compound	system	theory	remark	initial-state chemical shift of the O 1s binding energy from its mean in the defect-free film [eV]	O 1s binding energy shift in the initial-state approximation, relative to the same atom without the defect [eV]
amorphous oxide of In and Ga in the atomic ratio 1:2	O atom (bonded to 1 In and 2 Ga; 3.14 Å from the defect) at an O vacancy with one H 3.4 Å away (charge +1; as H on metal; the missing O was bonded to 1 In and 3 Ga; the metals nearest to the vacant site are Ga at 1.8 Å, Ga at 2.0 Å, Ga at 2.2 Å, In at 2.7 Å and Ga at 3.3 Å)	r²SCAN	not checked against measurements; a learned potential made the glass; without the cell's charged background, about 0.2 eV higher per unit of positive charge; with the core hole its sign may differ	-0.30	0.02
amorphous indium gallium zinc oxide with an atomic ratio of In:Ga:Zn = 2:3:1	O atom (bonded to 2 In, 1 Ga and 1 Zn; 2.88 Å from the defect) at an O vacancy holding one H (charge -1; as H on metal; the missing O was bonded to 1 In and 2 Ga; nearest metals In at 1.8 Å, Ga at 1.8 Å, Ga at 2.4 Å, Zn at 2.8 Å and In at 2.9 Å)	r²SCAN	not checked against measurements; a learned potential made the glass; metals trap two of the electrons, and in HSE06 such forms are almost never as stable as charge +1; without the cell's charged background, about 0.2 eV higher per unit of positive charge; with the core hole its sign may differ	0.50	-0.06
amorphous Ga-Zn oxide (Ga:Zn = 5:1)	O atom (neighbours Ga at 1.81 Å (which has 4 O), Ga at 1.83 Å (5 O), Zn at 2.12 Å (5 O); 2.91 Å from the defect) at an O vacancy holding one H (charge +1; as H on metal; the missing O was bonded to 3 Ga; nearest metals Ga at 1.7 Å, Ga at 2.7 Å, Ga at 2.8 Å, Ga at 3.1 Å and Ga at 3.4 Å)	r²SCAN	not checked against measurements; a learned potential made the glass; without the cell's charged background, about 0.2 eV higher per unit of positive charge; with the core hole its sign may differ	-0.45	-0.36
amorphous oxide of Ga and Zn in the atomic ratio 1:1	O atom (bonded to 2 Ga and 1 Zn; 3.99 Å from the defect) at interstitial H (charge -1; as H on metal; nearest metals Ga at 1.5 Å, Zn at 2.1 Å, Ga at 2.7 Å, Zn at 2.9 Å and Ga at 3.1 Å)	r²SCAN	not checked against measurements; a learned potential made the glass; usually not the lowest form at this charge; without the cell's charged background, about 0.2 eV higher per unit of positive charge; with the core hole its sign may differ	0.34	-0.10
amorphous In-Ga-Zn oxide (In:Ga:Zn = 1:1:4)	O atom (bonded to 1 Ga and 2 Zn; to 1 In, 1 Ga and 2 Zn without the defect; 3.46 Å from the defect) at an O vacancy (charge +2; the missing O was bonded to 1 In, 1 Ga and 2 Zn; nearest metals Zn at 2.1 Å, Zn at 2.3 Å, Ga at 2.3 Å, In at 2.6 Å and Ga at 2.9 Å)	r²SCAN	not checked against measurements; a learned potential made the glass; without the cell's charged background, about 0.2 eV higher per unit of positive charge; with the core hole its sign may differ	0.24	-0.07
amorphous InGaZnO4 (cooled at 270 K/ps)	O atom (bonded to 3 In and 1 Ga; 2.92 Å from the defect) at interstitial H (charge +1; as a hydroxyl; nearest metals Ga at 2.4 Å, Zn at 2.5 Å, Ga at 3.2 Å, Ga at 3.3 Å and In at 3.4 Å)	r²SCAN	not checked against measurements; a learned potential made the glass; without the cell's charged background, about 0.2 eV higher per unit of positive charge; with the core hole its sign may differ	0.43	0.23
amorphous oxide of In and Ga in the atomic ratio 2:1	O atom (bonded to 2 In and 1 Ga; 3.84 Å from the defect) at an O vacancy (charge 0; the missing O was bonded to 4 In; nearest metals In at 1.8 Å, In at 1.9 Å, In at 2.4 Å, In at 2.5 Å and Ga at 3.5 Å)	r²SCAN	not checked against measurements; a learned potential made the glass; with the core hole its sign may differ	-0.25	0.04
amorphous In-Zn oxide (In:Zn = 2:1)	O atom (bonded to 4 In; 3.31 Å from the defect) at interstitial H (charge +1; as a hydroxyl; nearest metals Zn at 2.4 Å, In at 2.8 Å, In at 2.8 Å, In at 2.9 Å and In at 3.2 Å)	r²SCAN	not checked against measurements; a learned potential made the glass; without the cell's charged background, about 0.2 eV higher per unit of positive charge; with the core hole its sign may differ	0.11	0.07
amorphous oxide of Ga and Zn in the atomic ratio 2:1	O atom (of a hydroxyl; neighbours Ga at 1.94 Å (which has 3 O), Zn at 2.10 Å (4 O), Zn at 2.12 Å (4 O); H at 0.971 Å; 0.97 Å from the defect) at interstitial H (charge -1; as a hydroxyl; nearest metals Ga at 2.4 Å, Zn at 2.5 Å, Ga at 2.7 Å, Zn at 2.8 Å and Ga at 2.9 Å)	r²SCAN	not checked against measurements; a learned potential made the glass; metals trap two of the electrons; includes a lasting rearrangement of the glass; without the cell's charged background, about 0.2 eV higher per unit of positive charge; with the core hole its sign may differ	0.78	1.66
amorphous oxide of Ga and Zn in the atomic ratio 1:2	O atom (bonded to 1 Ga and 2 Zn; 3.56 Å from the defect) at interstitial H (charge +1; as a hydroxyl; nearest metals Zn at 2.3 Å, Zn at 2.5 Å, Ga at 2.6 Å, Zn at 2.8 Å and Zn at 2.9 Å)	r²SCAN	not checked against measurements; a learned potential made the glass; without the cell's charged background, about 0.2 eV higher per unit of positive charge; with the core hole its sign may differ	-0.60	0.01
amorphous indium gallium zinc oxide with an atomic ratio of In:Ga:Zn = 4:1:1	O atom (of a hydroxyl; neighbours Zn at 1.98 Å (which has 4 O), In at 2.17 Å (6 O); H at 0.968 Å; 0.97 Å from the defect) at interstitial H (charge -1; as a hydroxyl; nearest metals Zn at 2.4 Å, In at 2.7 Å, In at 3.1 Å, Ga at 3.1 Å and Ga at 3.2 Å)	r²SCAN	not checked against measurements; a learned potential made the glass; it may ionize in a larger cell; metals trap two of the electrons, and in HSE06 such forms are almost never as stable as charge +1; includes a lasting rearrangement of the glass; without the cell's charged background, about 0.2 eV higher per unit of positive charge; with the core hole its sign may differ	0.21	0.95
amorphous indium gallium zinc oxide with an atomic ratio of In:Ga:Zn = 5:1:6	O atom (bonded to 2 In and 1 Ga; to 3 In and 1 Ga without the defect; 2.59 Å from the defect) at an O vacancy (charge +2; the missing O was bonded to 2 In and 1 Ga; nearest metals Ga at 1.8 Å, In at 2.4 Å, In at 2.6 Å, Zn at 3.2 Å and In at 3.5 Å)	r²SCAN	not checked against measurements; a learned potential made the glass; without the cell's charged background, about 0.2 eV higher per unit of positive charge; with the core hole its sign may differ	-0.43	-0.12